| Formula | Theory | Remark | Adsorption energy from the free atom (negative if bound) [eV] |
|---|---|---|---|
| single Cu adatom on Cu(111) with 25% of the surface-layer atoms replaced by Pt | DFT-PBEsol | the same calculation in r2SCAN+rVV10 missed its lab check on metal adatoms; the added element's arrangement is assumed | -3.062 |
| single Pt atom adsorbed on a two-monolayer pseudomorphic Pt film on Ru(0001) | DFT-PBEsol | the same calculation in r2SCAN+rVV10 missed its lab check on metal adatoms; the added element's arrangement is assumed | -4.812 |
| one adsorbed Co atom on an Mo(110) substrate | DFT-PBEsol | the same calculation in r2SCAN+rVV10 missed its lab check on metal adatoms; functionals disagree on its spin | -5.231 |
| single Mo adatom on a coherently strained Cu bilayer on a substrate of Rh(111) | r2SCAN+rVV10 | this method missed its lab check on metal adatoms; the adatom is metastable, as it's lower once it enters or rearranges the surface; the program warned about an electronic state; functionals disagree on its spin; the slab's magnetism may be an artefact; the added element's arrangement is assumed | -2.464 |
| lone Mo adatom on the Cr-alloyed W(110) surface, with Cr in 25% of top-layer sites | r2SCAN+rVV10 | this method missed its lab check on metal adatoms; the slab's magnetism may be an artefact; the added element's arrangement is assumed | -5.435 |
| lone Mo adatom on the Mg-alloyed Co(0001) surface, with Mg in 25% of top-layer sites | r2SCAN+rVV10 | this method missed its lab check on metal adatoms; the adatom is metastable, as it's lower once it enters or rearranges the surface; the added element's arrangement is assumed | -3.352 |
| one adsorbed Al atom on an Ta(110) substrate | RPBE | the same calculation in r2SCAN+rVV10 missed its lab check on metal adatoms | -3.356 |